Calculated properties

The tantalum-hydrogen pair (Ta_Hf–H_i) in ferroelectric orthorhombic hafnium oxide (charge -1, spin 1/2, about C1 symmetry, nucleus: O with 1 Ta at 2.13 Å and 3 Hf at 2.19 to 2.25 Å, 2.13 Å from the atom with the most spin) was studied in r2SCAN on HSE06 geometries (remark: the electron may be partly the host's own), where its quadrupole coupling eQVzz/h of ¹⁷O equals 1.73 MHz and its net spin on the atom (in its Voronoi cell) equals 0.036 electrons.

Within DD-PBE0 on r2SCAN+rVV10 geometries, (Mg, Nb) co-doped SrZrO3 perovskite (1 Mg and 2 Nb on Zr sites per 8 f.u.) (lowest-energy configuration found, relaxed to zero stress, space group P-1) (remark: not checked against measurements) is found to have a calculated band gap of 4.86 eV.

A vacancy of O next to a vacancy of O in ZrSiO4 (I41/amd) (charge +1, spin 1/2, about C2v symmetry, nucleus: Zr with 7 O at 2.05 to 2.25 Å, 3.7 Å from the atom with the most spin, mean of 2 alike) was studied in r2SCAN on HSE06 geometries (remark: hardly checked against measurements for such a metal; much of the isotropic part may be the PAW potential's error; the isotropic part is numerically unsure by about 3 MHz; the orbital term is left out, and may be large; the isotropic part lacks core polarization; in a test radical the isotropic part was over 25% off the all-electron value), where its isotropic ⁹¹Zr hyperfine coupling a equals -13.4 MHz.

A substitutional erbium impurity at the germanium site in orthorhombic germanium selenide was studied in DD-RSH-CAM + a hydrogenic model with r2SCAN's band mass (remark: this method missed its lab check; 4f levels left out), where its transition level above valence band (+1/0) equals 1.30 eV and its transition level below conduction band (+1/0) equals 0.01 eV.

Within HSE, a dangling bond on a Ga atom bonded to three N, with Cl added, near the interface of SiO2 on the polar orientations of GaN (d = 0.6 Å into GaN, interface 1: Ga-polar GaN(0001)/SiO2) (remark: one site in one model; one charge is only metastable; a lower structure may be missing; the passivant also bonds to other atoms; the passivant doesn't stay bonded at the defect; the defect moves or rebonds away from this site; this method missed its lab check) is found to have a transition level above valence band of GaN (+2/0) of -0.05 eV and a transition level above valence band of GaN (+1/0) of -0.07 eV.

One impact of a neutral 25 eV O atom on amorphous SiO2 slab bearing 1.4 free OH groups per square nanometer (incident along the normal, aimed at a point 0.1 Å from the highest Si atom, on a line that passes 1.28 Å from O at the top and 1.96 Å from H 0.1 Å above the top, slab at 0 K, at the moment of the greatest force on the projectile) was studied in r2SCAN molecular dynamics (remark: the total energy wasn't well conserved; one trajectory, not a mean; a learned potential made the glass), where its kinetic energy of the projectile equals 3.63 eV.

Within HSE, La on Hf's site in HfZrO4 (Pc) (polar orthorhombic phase, Hf and Zr in alternate (001) planes, charge +1, spin 1, about C1 symmetry, nucleus: Zr with 7 O at 2.03 to 2.28 Å, 8.3 Å from the atom with the most spin) (remark: a lower, rearranged state exists; the defect's images may have set the spin's place; the isotropic part lacks core polarization) is found to have an axial ⁹¹Zr hyperfine coupling b (A∥ = a + 2b) of -2.78 MHz.

The reaction Ga(C2H5)3(g) → Ga(C2H5)2* + C2H5* (dissociative adsorption; Ga(C2H5)2 goes to the N atom and C2H5 to the In atom) at two bonded surface atoms (bare In and bare N) on clean InN(11-20) (1.40 nm² cell) was studied in r2SCAN+rVV10, where its zero-point correction to the activation barrier (from the adsorbed state) equals -0.02 eV, its zero-point correction to the transition-state energy (relative to the separated reactants) equals -0.01 eV, its zero-point correction to the adsorption energy before reaction equals 0.01 eV and its zero-point correction to the reaction energy (from the separated reactants to the product) equals 0.01 eV.

gaseous TePh2 (name: diphenyltellurium) was studied in binary-encounter-Bethe (BEB) theory on G0W0 levels//ωB97X-D3(BJ) (remark: not checked against measurements), where its total electron-impact ionization cross section at 8 eV equals 0.226 Å², its total electron-impact ionization cross section at 10 eV equals 1.41 Å², its total electron-impact ionization cross section at 12 eV equals 3.70 Å², its total electron-impact ionization cross section at 15 eV equals 7.89 Å², its total electron-impact ionization cross section at 20 eV equals 15.2 Å² and its total electron-impact ionization cross section at 30 eV equals 25.4 Å².

An O atom (of a hydroxyl; neighbours Ga at 2.07 Å (which has 5 O), In at 2.12 Å (4 O); H at 0.979 Å; 0.98 Å from the defect) at interstitial H (charge +1; as a hydroxyl; nearest metals Ga at 2.5 Å, In at 2.6 Å, In at 2.7 Å, Ga at 2.9 Å and Zn at 3.0 Å) in a-In–Ga–Zn–O with cation ratio In:Ga:Zn = 1:1:2 was studied in LAK with a full core hole on r2SCAN geometries (remark: such values missed their lab check; a learned potential made the glass), where its shift of the onset of the O K-edge absorption (relative to the same atom without the defect) equals 2.12 eV and its shift of the centroid of the O K-edge absorption (relative to the same atom without the defect) equals 0.56 eV.

A C atom (bonded to 2 F, and to 2 Si and 2 Ti of the surface) of intact adsorbed CF2 on clean C54-TiSi2(001) (θ = 0.64 nm⁻²) was studied in RPBE ΔSCF on r2SCAN+rVV10 geometries (remark: not checked against measurements; the thin slab distorts; the surface is metastable, as it has a lower form; at best metastable, as a reacted form is lower), where its core-level C 1s binding-energy shift (relative to C bonded to 2 F in gaseous CF2, after adding the adsorbate-free surface's work function) equals -7.15 eV.

Within HSE, the fluorine-phosphorus pair (F_O–P_Si) in hafnon (hafnium silicate) (charge +1, spin 1/2, about Cs symmetry, nucleus: P with 3 O at 1.54 Å, part of the defect and with the most spin) (remark: this charge is never the stable one) is found to have a net spin on the atom (in its Voronoi cell) of 0.501 electrons, a net s spin on the atom (in its PAW sphere) of 0.113 electrons, a net p spin on the atom (in its PAW sphere) of 0.226 electrons and a net d spin on the atom (in its PAW sphere) of 0.049 electrons.